First-principles data

crystal & space group & case & functional & valence band maximum below the vacuum level [eV] \\
\hline
(0 0 1) In$_2$Sr$_3$P$_4$ surface & Pnnm & thickness t = 4.3 Å & r2SCAN+D4 & 3.9 \\